Q: What does r2SCAN meta-GGA give for LiBr in F-43m, cubic?
A: The highest piezoelectric coupling k² for thickness-shear vibration is 6.2 %, the largest transverse piezoelectric stress coefficient e31,f of a film clamped in plane is 0.18 C m⁻² and the maximum energy harvesting figure of merit e31,f²/ε is 0.7 GPa.

Q: What does r2SCAN meta-GGA give for NaCaSb in F-43m?
A: The highest piezoelectric coupling k² for thickness-shear vibration is 0.0 %, the largest transverse piezoelectric stress coefficient e31,f of a film clamped in plane is 0.00 C m⁻² and the maximum energy harvesting figure of merit e31,f²/ε is 0.0 GPa.